Calculated properties

## (100) Mn2Ga5 surface (P4/mbm), film 13.0 angstroms in thickness
DFT-PBEsol results
magnetic moment per atom: 0.65 μB per atom

## Co2AsO4Cl (P21/m), Si substituting for As, 1 in 4
DFT (r2SCAN) results
lattice constant a: 4.925 Å
b: 6.582 Å
lattice parameter c: 6.744 Å
average of the 4 shortest interatomic distances from the doping site: 1.634 Å
change in cell volume per atom: -1.816 %